Computed values

DFT-PBEsol run on β-Ga₂O₃, +4.5% uniaxial deformation along [100] finished: longest distance from Ga to its first shell of neighbours = 2.094 Å, mean transverse strain = -1.305 %